With LAK on r²SCAN geometries, we obtain for an O atom (bonded to 1 In and 2 Ga; 3.45 Å from the defect) at interstitial H (charge +1; as a hydroxyl; nearest metals Zn at 2.6 Å, In at 2.6 Å, In at 2.7 Å, Ga at 3.4 Å and Ga at 3.4 Å) in InGaZnO4 (amorphous, quench rate = 270 K/ps) (remark: such values missed their lab check; a learned potential made the glass) a ¹⁷O NMR quadrupolar coupling parameter C_Q of 4.58 MHz.
Calculations on the reaction [CHO2]* + HfCl4 → Cl* + [CHO2]HfCl3 at a full inhibitor layer of HCOOH (bound by HCOOH + OH* → CHO2* + H2O; 4.1 per nm²) on a-SiO2 (4.1 OH/nm²) (1.45 nm² cell, gas at 10 Pa) with transition-state theory on rev-vdW-DF2//r²SCAN+rVV10 (remark: not checked against measurements; one patch of a glass that a learned potential made; the slab has a lower form; with estimated vibrations) yield an Arrhenius desorption energy E_des of the gaseous product, T = 250 °C of 0.79 eV and a lg(k_des/s⁻¹) for gaseous product desorption, T = 250 °C of 11.4.
Calculations on EtOH adsorbed on hydroxylated monoclinic HfO2(001), with 7.6 bridging OH per nm² (coverage 0.95 per nm², intact) with HSE06-D3//r²SCAN+rVV10 (remark: not checked against measurements) yield an adsorption energy, defined as E(adsorbate/surface) − E(surface) − E(free adsorbate) of -1.13 eV.